DFT results

r2SCAN predicts that a N_C-H_i pair in 3C-SiC (most favourable atomic arrangement for each defect charge) (remark: the pair may not be bound; not checked against measurements) has a defect relaxation volume in charge state +2 at EF = E_VBM of -0.2 Å3, a V_rel (q = +2, EF = CBM) of -1.1 Å3, a (dE_f/dε_∥)_min over orientations, (001) biaxial strain, tension positive, q = +2, EF = E_VBM of -22 meV/%, a max. slope of formation energy vs. (001) biaxial tensile strain across orientational variants of the defect, q = +2, EF = VBM of 16 meV/%, a rate of change of the formation energy with uniaxial-stress tensile strain along [110], q = +2, Fermi energy at the valence band edge, lowest value over orientations of -32 meV/% and a max. dE_f/dε over orientations (uniaxial stress ∥ [110], tensile ε > 0, q = +2, EF = E_VBM) of 24 meV/%.
r2SCAN predicts that a P_Si-O_i pair in beta-Si3N4 (space group P63/m) (most favourable atomic arrangement for each defect charge) (remark: not checked against measurements) has a defect relaxation volume for q = 0 of 2.2 Å3.
DD-r2SCAN predicts that interstitial O in HfO2 (space group Pca21) (in its lowest form at each charge) (remark: not checked against measurements) has a defect relaxation volume in charge state -2 at EF = E_VBM of 7.6 Å3, a V_rel (q = -2, EF = CBM) of 4.0 Å3, a linear strain dependence of the formation energy under in-plane biaxial tension on (001), defect charge -2, Fermi level pinned at the valence band edge of -19 meV/% and a rate of change of formation energy with axial tensile strain, stress applied along [100] only, charge -2, electron chemical potential at the valence band maximum of 33 meV/%.
HSE06 gives F_i in InGaZnO4 (space group P2/m) (ordered-cation model, ground-state structure for each q) (remark: not checked against measurements) a defect relaxation volume in charge state -1 at EF = E_VBM of 6.4 Å3, a V_rel (q = -1, EF = CBM) of 2.7 Å3, a linear strain dependence of the formation energy under in-plane biaxial tension on (001), defect charge -1, Fermi level pinned at the valence band edge of -199 meV/% and a rate of change of formation energy with axial tensile strain, stress applied along [100] only, charge -1, electron chemical potential at the valence band maximum of -45 meV/%.